Computed values

With r2SCAN, we obtain for the point defect Cd_Zn in TiZnGa [P63/mmc, No. 194] (8.33% Cd doping) a cell length a of 4.222 Å, a unit-cell edge length c of 5.939 Å, an average distance from the dopant site to its 3 nearest neighbors of 2.514 Å and a lattice volume change on a per-atom basis of 1.410 %.
Calculations on the point defect Va_O^0 (2-fold site) in Ba2SrV2O8 [R-3m, No. 166] (cell size N_atoms = 26) with HSE06 (remark: doubtful: the cell's symmetry or starting geometry may have kept it from a lower structure) yield an average outward displacement of the defect's nearest neighbors of 0.128 Å and a largest displacement of a host atom of 0.128 Å.
With PBEsol, we obtain for a two-dimensional (2D) nanosheet of CaPS3 an electron affinity (EA) of 3.87 eV.
With PBEsol, we obtain for BaIrRhB2 [I-4m2, No. 119] a density of states within about 0.4 eV of the Fermi energy of 0.271 states/eV per atom.
With HSEsol, we obtain for BaYBi [I4/mmm, No. 139] a theoretical electronic band gap of 0.00 eV.
In the lab, bulk TlSbS2 (P-1) shows a band gap of 1.42 eV (thermal gap, conductivity vs temperature). With HSE06, we obtain for a (100)-oriented surface of weissbergite (TlSbS2) [P-1, No. 2] (thickness t = 8.6 Å) a theoretical electronic band gap of 1.90 eV.
Calculations on the point defect Al_Co in YCo3Cu2 [P6/mmm, No. 191] (substituted fraction x = 1/18) with PBEsol yield a density of states within about 0.4 eV of the Fermi energy of 0.891 states/eV per atom, a near-EF spin polarization of -47.55 %, a cell spin magnetic moment of 19.36 μB and a largest local magnetic moment (spin contribution) of 1.356 μB.
With vdW-DF3-opt2, we obtain for Ag7Cu [P4/mmm, No. 123] (remark: doubtful: it includes the strain energy of another functional's geometry) an enthalpy of formation of 0.03 eV atom⁻¹.
With r2SCAN, we obtain for Zr4TiIn5 [P4/mmm, No. 123] a volume per atom of 21.3 Å³ per atom.
With PET-OMat-S (machine-learned potential), we obtain for the (101) CaCo2As2 surface [I4/mmm, No. 139] (thickness t = 7.4 Å) a γ_surf of 0.86 J/m².
With r2SCAN, we obtain for the point defect Be_In in chalcopyrite AgInTe2 (substituted fraction x = 1/8) a cell length a of 6.470 Å, a unit-cell edge length c of 12.63 Å, an average distance from the dopant site to its 4 nearest neighbors of 2.488 Å and a lattice volume change on a per-atom basis of -3.271 %.
With r2SCAN+D4, we obtain for Lu4S5O3 [Cm, No. 8] (remark: doubtful) an effective mass of electrons of 1.35 mₑ.
With r2SCAN, we obtain for the point defect Li_i^0 in B1 GaP (cell size N_atoms = 32) a density of states within about 0.4 eV of the Fermi energy of 0.400 states/eV per atom.
With N12, we obtain for the (010) ScGa2N3 surface [Cmc21, No. 36] (thickness t = 8.6 Å) an electron affinity (EA) of 3.20 eV.
With optPBE-vdW, we obtain for Ag4Cl2IBr [I-4, No. 82] an enthalpy of formation of -0.53 eV atom⁻¹.
With HISS, we obtain for the (110) HfAlC2 surface [P4/mmm, No. 123] (thickness t = 9.0 Å) a theoretical electronic band gap of 0.00 eV.